DFT results

compound, symmetry, theory, density of states within about 0.4 eV of the Fermi energy [states/eV per atom]
cubic NbHf₃N₄, No. 221, PBEsol, 0.369